AsC2Cl4N3 (space group Cmcm) by r²SCAN+D3(BJ) (remark: doubtful) → hole mass (harmonic mean over directions) 1.927 m_e
AsGa5N2P2 (space group Imm2) by HSE06 (remark: doubtful) → hole mass (harmonic mean over directions) 0.269 m_e
Sr2SOCl2 (space group C2) by HSE06+D3 (remark: doubtful) → hole mass (harmonic mean over directions) 2.062 m_e
C6H4S4 (space group P21/c) by rVV10 → hole mass (harmonic mean over directions) 2.044 m_e
sulphur (space group C2/c) by LDA → hole mass (harmonic mean over directions) 0.314 m_e
AgF6Ru (space group R-3), -2.4% uniaxial strain along [0001] by HSE06 (remark: doubtful) → hole mass (harmonic mean over directions) 2.041 m_e
Ag2GeS3 (space group Cc), +1.5% biaxial strain in the (001) plane by LDA → hole mass (harmonic mean over directions) 0.219 m_e
AlGaIn6P8 (space group Amm2) by r2SCAN → hole mass (harmonic mean over directions) 0.212 m_e
CuScTe2 (space group P-4m2) by LDA → hole mass (harmonic mean over directions) 0.557 m_e
Ag2Cl8Hg2Pd (space group C2/m) by r²SCAN+rVV10 → hole mass (harmonic mean over directions) 1.059 m_e
BeCu2I4 (space group I-42m) by GFN1-xTB (tight binding) → hole mass (harmonic mean over directions) 0.878 m_e, shear modulus (Hill average) 14.29 GPa, Young's modulus (Hill average) 36.29 GPa, elastic constant C11 36.00 GPa, elastic constant C12 17.19 GPa
tetragonal calcium titanium oxide, -2.25% uniaxial strain along [001], other dimensions held by r2SCAN → hole mass (harmonic mean over directions) 1.905 m_e, energy relative to the unstrained cell 7.985 meV/atom, uniaxial stress, positive in tension -9.950 GPa